Simulation summary

Within DFT-PBEsol, AlIn$_3$Sb$_2$Bi$_2$ in Fmm2, No. 42 is found to have a bulk modulus B$_0$ of 41 GPa.

KZn4Sb3 in P4/mmm was studied in hybrid DFT (HSE06), where its bulk modulus B$_0$ equals 27 GPa.

Within PET-OMAD-S (machine-learned potential), Sn$_2$Si$_3$Ge$_5$ in R3m, No. 160 is found to have a bulk modulus B$_0$ of 62 GPa.

La3As2S in P-3m1 was studied in hybrid DFT (HSE06), where its bulk modulus B$_0$ equals 74 GPa.

the Nb-Mo compound NbMo$_4$ in R$\bar{3}$m, No. 166 was studied in hybrid DFT (HSE06), where its bulk modulus B$_0$ equals 269 GPa.

TaNbWMo in P4mm was studied in DFT-PBEsol, where its bulk modulus B$_0$ equals 248 GPa.

Within DFT-PBEsol, CaMgAsH in P4/nmm, No. 129 is found to have a bulk modulus B$_0$ of 46 GPa.

the thallium gallium aluminum arsenide TlGa$_2$AlAs$_4$ in I$\bar{4}$2m, No. 121 was studied in hybrid DFT (HSE06), where its bulk modulus B$_0$ equals 66 GPa.

Within hybrid DFT (HSE06), the Ti-Re-Pd compound Ti$_3$RePd$_2$ in P4/mmm, No. 123 is found to have a bulk modulus B$_0$ of 184 GPa.

Within hybrid DFT (HSE06), the Hf-Sc-Ru-Ga compound Hf$_3$Sc$_3$Ru$_4$Ga$_2$ in I4/mmm, No. 139 is found to have a bulk modulus B$_0$ of 151 GPa.

Within Stillinger-Weber (force field), Hg$_2$Zn$_2$STe$_2$Se in Pm, No. 6 is found to have a bulk modulus B$_0$ of 62 GPa.

PbCd$_4$S$_3$Se$_2$ in C2/m, No. 12 was studied in PET-OMat-S (machine-learned potential), where its bulk modulus B$_0$ equals 57 GPa.

the Ir-Co-Al-Ga compound IrCo$_2$AlGa$_2$ in I4mm, No. 107 was studied in DFT-PBEsol, where its bulk modulus B$_0$ equals 213 GPa.

Within PET-MAD-S 1.6 (machine-learned potential), the Ti-Ag-In compound TiAg$_2$In$_4$ in P4/mmm, No. 123 is found to have a bulk modulus B$_0$ of 72 GPa.

Within PET-OMAD-S (machine-learned potential), SrAgIBr$_5$ in P1, No. 1 is found to have a bulk modulus B$_0$ of 11 GPa.

Within SevenNet-l3i5 (machine-learned potential), the strontium thorium lithium selenide Sr$_2$ThLi$_2$Se$_5$ in C2/m, No. 12 is found to have a bulk modulus B$_0$ of 40 GPa.

Within DFT-PBEsol, HfPt2 in I4/mmm is found to have a bulk modulus B$_0$ of 215 GPa.

Within DFT-PBEsol, LiCuGa2Se4 in I-4 is found to have a bulk modulus B$_0$ of 53 GPa.

Ba2PbSrO4 in P4/mmm was studied in DFT-PBEsol, where its bulk modulus B$_0$ equals 86 GPa.

the scandium aluminum indium oxide Sc$_2$AlInO$_6$ in P2$_1$/c, No. 14 was studied in SevenNet-0+D3(BJ) (machine-learned potential), where its bulk modulus B$_0$ equals 176 GPa.

the strontium calcium iodide SrCa$_2$I$_6$ in P$\bar{6}$, No. 174 was studied in DFT-PBEsol, where its bulk modulus B$_0$ equals 30 GPa.

Au$_3$TaSeTe$_3$ in R3m, No. 160 was studied in DFT-PBEsol, where its bulk modulus B$_0$ equals 32 GPa.

Within PET-OMat-S (machine-learned potential), Cu$_2$HgSnSe$_2$Te$_2$ in Fmm2, No. 42 is found to have a bulk modulus B$_0$ of 47 GPa.

Within SevenNet-l3i5 (machine-learned potential), the Pt-Ag-Cu compound PtAg$_2$Cu$_3$ in P2/m, No. 10 is found to have a bulk modulus B$_0$ of 145 GPa.

the lithium bismuth sulfide Li$_3$BiS$_4$ in I$\bar{4}$2m, No. 121 was studied in PET-MAD-S 1.6 (machine-learned potential), where its bulk modulus B$_0$ equals 30 GPa.

the Hf-Nb-Cr compound HfNbCr$_4$ in F$\bar{4}$3m, No. 216 was studied in hybrid DFT (HSE06), where its bulk modulus B$_0$ equals 238 GPa.

InCu4Sn in F-43m was studied in PET-OMat-S (machine-learned potential), where its bulk modulus B$_0$ equals 89 GPa.

MgZr$_3$Pt$_2$CuAl$_2$ in Amm2, No. 38 was studied in DFT-PBEsol, where its bulk modulus B$_0$ equals 142 GPa.

Y$_2$Sc$_2$CAs$_2$ in I4/mmm, No. 139 was studied in PET-OMAD-S (machine-learned potential), where its bulk modulus B$_0$ equals 90 GPa.

monoclinic CsTaOBr4 in C2 was studied in SevenNet-0 (machine-learned potential), where its bulk modulus B$_0$ equals 10 GPa.

ZrHf$_2$SSe$_5$ in P3m1, No. 156 was studied in rVV10, where its bulk modulus B$_0$ equals 36 GPa.

Within PET-OMat-S (machine-learned potential), MgCdGe$_2$As$_4$ in I$\bar{4}$, No. 82 is found to have a bulk modulus B$_0$ of 50 GPa.